First-principles data

Compound & Case & Theory & Remark & Result \\
\hline
Zn-doped polar orthorhombic Hf$_{0.5}$Zr$_{0.5}$O$_2$ (Pca2₁) with Zn on 3.12% of cation sites and charge-compensating vacancies on 1.56% of O sites & (001) film, +2% biaxial strain, one Zr$_{16}$Hf$_{15}$ZnO$_{63}$ SQS & PBEsol & not checked against measurements & lattice constant a 5.341 Å; cell parameter b 5.133 Å; unit-cell parameter c 5.010 Å \\
vacuum-separated HfO$_2$ (110) slab containing 7 cation planes and constructed from the cubic structure (space group Fm-3m) & uncovered surfaces, symmetry kept fixed & one-shot HSE06 on r²SCAN+rVV10 orbitals and geometries & not checked against measurements; keeps its phase only while its symmetry is held; the k-mesh can miss a band edge & E$_{ea}$ relative to the bulk conduction-band edge (mean of both sides) 0.85 eV \\